Simulation summary

TaSn3S6Se2, neutral sulfur-site vacancy (site 3 of 6) in a sheet, 36 atoms per supercell, pure elements as reference; r2SCAN+SOC (remark: doubtful: it includes the strain energy of another functional's geometry); formation enthalpy: 1.91 eV
YScGa2N4 [P2/m], neutral nitrogen antisite on the scandium site, 32 atoms per supercell, pure elements as reference; HSE06 (remark: doubtful: it includes the strain energy of another functional's geometry); formation enthalpy: 7.31 eV
LaRh2Zn3 [P6/mmm], neutral rhodium-site vacancy, 36 atoms per supercell, pure elements as reference; r2SCAN+SOC (remark: doubtful: it includes the strain energy of another functional's geometry); formation enthalpy: 1.44 eV
ordered AlP0.8Sb0.2 [I-4], neutral antimony-site vacancy, 40 atoms per supercell, pure elements as reference; rMS-RPBEl (remark: doubtful: it includes the strain energy of another functional's geometry); formation enthalpy: 3.43 eV
HfZrSn2S8 [P2/m], neutral Cu interstitial, 24-atom cell, from the pure elements; HSE06+D3(BJ) (remark: doubtful: it includes the strain energy of another functional's geometry); formation enthalpy: -0.51 eV
La2MoO6 [P21/c], neutral O vacancy (site 3 of 3), 36-atom cell, from the pure elements; PBEsol (remark: doubtful: two programs disagree under PBEsol); formation enthalpy: 4.26 eV
SbTe5 [P2/m], neutral Te vacancy (next to 6 Te), 48-atom cell, Sb-rich; PET-MAD-S 1.6 (machine-learned potential); formation enthalpy: 0.98 eV
Mn2GeS4 [Fd-3m], neutral sulfur-site vacancy, 28 atoms per supercell, pure elements as reference; PBEsol (remark: doubtful); formation enthalpy: 1.46 eV
ordered Cd0.8Zn0.2Te [Cm], neutral tellurium-site vacancy (site 1 of 5), 30 atoms per supercell, pure elements as reference; r2SCAN+D3(BJ); formation enthalpy: 2.90 eV
TiNbMo6 [Amm2], neutral H interstitial, 32-atom cell, from the pure elements; PET-MAD-S 1.6 (machine-learned potential); formation enthalpy: -0.09 eV
Pb5HgTe6 [C2/m], neutral Te vacancy (site 2 of 2), 36-atom cell, from the pure elements; PBEsol (remark: doubtful: the cell's symmetry or starting geometry may have kept it from a lower structure); formation enthalpy: 1.30 eV
ordered Hf0.6Zr0.2Ti0.2N [R3m], neutral zirconium-site vacancy, 40 atoms per supercell, pure elements as reference; r2SCAN; formation enthalpy: 2.00 eV